HfO<sub>2</sub> (P2<sub>1</sub>/c) (baddeleyite, a < b < c, β = 100°, (010) biaxial loading, ε<sub>xx</sub> = ε<sub>yy</sub> > 0, σ<sub>zz</sub> = 0 with z normal to the plane) was studied in DFT (r2SCAN), where its strain energy at 0.8% biaxial strain equals 1.2 meV atom⁻¹, its strain energy at 2% biaxial strain equals 8.1 meV atom⁻¹, its strain energy at 3% biaxial strain equals 19.0 meV atom⁻¹ and its strain energy at 4% biaxial strain equals 34.5 meV atom⁻¹.
Within DFT (r2SCAN), WSi<sub>2</sub> (I4/mmm) (C11b crystal, stretched equibiaxially in the (110) plane, thickness unconstrained) (remark: past the first instability in r2SCAN) is found to have a strain energy at 10% biaxial strain of 365.1 meV atom⁻¹, a strain energy at 12% biaxial strain of 490.8 meV atom⁻¹, a strain energy at 14% biaxial strain of 623.1 meV atom⁻¹, a strain energy at 16% biaxial strain of 758.4 meV atom⁻¹ and a strain energy at 18% biaxial strain of 891.8 meV atom⁻¹.
Within DFT (r2SCAN), SiO<sub>2</sub> (P3<sub>1</sub>21) (alpha-quartz form, [10-10] tensile test, cell otherwise relaxed) is found to have an E<sub>strain</sub> at tensile strain ε = 12.5% of 53.7 meV atom⁻¹, an E<sub>strain</sub> at tensile strain ε = 15% of 83.2 meV atom⁻¹, an E<sub>strain</sub> at tensile strain ε = 17.5% of 120.2 meV atom⁻¹, an E<sub>strain</sub> at tensile strain ε = 20% of 165.0 meV atom⁻¹, an E<sub>strain</sub> at tensile strain ε = 22.5% of 217.3 meV atom⁻¹ and an E<sub>strain</sub> at tensile strain ε = 25% of 277.2 meV atom⁻¹.
Within DFT (r2SCAN), ordered Ge-for-Si substitution (1 per 32 Si sites) in Si (Fd-3m) (neutral Si<sub>31</sub>Ge supercell, space group I-43m, (111)[11-2] shear, all other stress components relaxed) is found to have an elastic strain energy per atom at a shear strain of 35% of 294.7 meV atom⁻¹, an elastic strain energy per atom at a shear strain of 38.5% of 337.2 meV atom⁻¹ and an elastic strain energy per atom at a shear strain of 42% of 379.5 meV atom⁻¹.
Within DFT (r2SCAN), ordered Ga-for-In substitution (1 per 8 In sites) in InP (F-43m) (neutral In<sub>7</sub>GaP<sub>8</sub> supercell, space group F-43m, (111)[11-2] shear, all other stress components relaxed) is found to have an elastic strain energy per atom at a shear strain of 1.4% of 0.4 meV atom⁻¹, an elastic strain energy per atom at a shear strain of 3.5% of 2.7 meV atom⁻¹, an elastic strain energy per atom at a shear strain of 7% of 10.2 meV atom⁻¹, an elastic strain energy per atom at a shear strain of 10.5% of 22.1 meV atom⁻¹, an elastic strain energy per atom at a shear strain of 14% of 37.7 meV atom⁻¹ and an elastic strain energy per atom at a shear strain of 17.5% of 56.5 meV atom⁻¹.
Within DFT (r2SCAN), GaAs (F-43m) (under uniaxial tension along [221], all other stress components relaxed) is found to have an E<sub>strain</sub> at tensile strain ε = 15% of 157.6 meV atom⁻¹, an E<sub>strain</sub> at tensile strain ε = 17.5% of 201.4 meV atom⁻¹ and an E<sub>strain</sub> at tensile strain ε = 20% of 245.0 meV atom⁻¹.
Within DFT (r2SCAN), RhAl (Pm-3m) (in shear on (112) along [-1-11], other stresses relaxed) is found to have an elastic strain energy per atom at a shear strain of 21% of 111.3 meV atom⁻¹, an elastic strain energy per atom at a shear strain of 24.5% of 145.6 meV atom⁻¹, an elastic strain energy per atom at a shear strain of 28% of 183.0 meV atom⁻¹, an elastic strain energy per atom at a shear strain of 31.5% of 223.0 meV atom⁻¹, an elastic strain energy per atom at a shear strain of 35% of 263.6 meV atom⁻¹ and an elastic strain energy per atom at a shear strain of 38.5% of 303.8 meV atom⁻¹.
Ir (Fm-3m) (in shear on (111) along [1-10], other stresses relaxed) was studied in DFT (r2SCAN), where its elastic strain energy per atom at a shear strain of 1.4% equals 1.9 meV atom⁻¹, its elastic strain energy per atom at a shear strain of 3.5% equals 11.6 meV atom⁻¹, its elastic strain energy per atom at a shear strain of 7% equals 45.7 meV atom⁻¹ and its elastic strain energy per atom at a shear strain of 10.5% equals 98.9 meV atom⁻¹.